harmonic transition-state theory on optB88-vdW//rev-vdW-DF2 predicts that the surface reaction NH₂* + O* ⟶ NH* + OH* on the Mo(111) slab (remark: the same calculation in rev-vdW-DF2 missed its lab check on barriers) has a log10 of the forward rate constant in site⁻¹ s⁻¹ at 200 °C and unit coverages of 5.5, a log10 of the forward rate constant in site⁻¹ s⁻¹ at 300 °C and unit coverages of 6.8, a log10 of the forward rate constant in site⁻¹ s⁻¹ at 400 °C and unit coverages of 7.6 and a log10(k_rev/s⁻¹) at 300 °C, per site at unit coverages of 9.8.